{"formula": "hexagonal La2O3", "sg": "P-3m1", "case": "Zr_La-N_O, charge +1, spin 1/2, on the O site with 6 La at a mean 2.73 Å, about C1 symmetry, nucleus: La with 6 O at 2.36 to 2.76 Å and 1 N at 2.81 Å, 2.81 Å from the atom with the most spin", "xc": "r²SCAN on HSE06 geometries", "remark": "this charge is never the stable one; the isotropic part lacks core polarization", "¹³⁹La Fermi contact hyperfine coupling [MHz]": 24.7, "anisotropic ¹³⁹La hyperfine coupling constant b (A∥ = a + 2b) [MHz]": 14.7}